Calculated properties

HSE06 run on AuSeO₃ in P2₁/m finished: calculated bandgap = 0.00 eV
rev-vdW-DF2 run on CrF5 in C2/m, on the lattice of MoF5 finished: average nearest-neighbour interatomic distance = 1.763 angstrom, mean distance d_avg of the 6 nearest atoms from the Cr site = 1.804 angstrom
PBEsol run on SnCoAu₂ in F4̄3m finished: volume = 16.5 Å³/atom
r2SCAN run on Cu2ZnGaTe4 in Aem2 finished: volume = 27.0 Å³/atom
HSE06 run on ordered Sn₀.₂Ge₀.₈Te in C2/m finished: calculated bandgap = 0.19 eV
rVV10 run on C₄Cl₃CoO₄Ge in R3, on the lattice of C4Cl3CoO4Sn finished: electron effective mass m* = 2.55 m_0
PET-OMAD-S (machine-learned potential) run on ordered Cs₀.₅Na₀.₅MgSb₀.₇₅As₀.₂₅ in I4mm finished: K0 = 18 GPa
HSE06 run on ordered MnCo₂Si₀.₅Ge₀.₅ in P4/mmm finished: total magnetic moment per atom = 1.30 μ_B/atom
revTPSS run on CaBe2Ge2-type Ir₂YSi₂, +2.4% uniaxial strain along [001], other dimensions held finished: average DOS within approximately ±0.2 eV of the Fermi level = 0.538 states/eV per atom
r2SCAN run on Cs3TaSeTe3 in R3m (remark: without LO-TO splitting) finished: highest-frequency Γ mode without LO–TO splitting = 284 1/cm
PBEsol+DMFT run on RuRbF₆ in R3̄m finished: maximum long-time d-shell magnetic moment in the paramagnetic phase = 2.618 Bohr magnetons, instantaneous d-shell moment (maximum over sites) = 2.852 Bohr magnetons
PBEsol run on MoZr₂C₂ in P6̄m2, on the lattice of Ti2MoC2 finished: average DOS within approximately ±0.2 eV of the Fermi level = 0.301 states/eV per atom
SevenNet-0 (machine-learned potential) run on Pd₁₂Mn₃Zr in P4/mmm finished: volume = 15.6 Å³/atom
r2SCAN run on Nb7Ru in Im-3m, +4.5% uniaxial strain along [001], other dimensions held finished: average DOS within approximately ±0.2 eV of the Fermi level = 1.107 states/eV per atom, E_strain = 29.31 meV atom⁻¹, tension-positive uniaxial stress = 11.75 GPa
LDA run on Zn2Si2P3Sb in C2, on the lattice of Zn2Si2As3Sb finished: electron effective mass m* = 0.14 m_0
PBEsol run on PdPt₆Fe in I4/mmm finished: average DOS within approximately ±0.4 eV of the Fermi level = 1.260 states/eV per atom, largest single-site spin moment (m_max) = 3.190 Bohr magnetons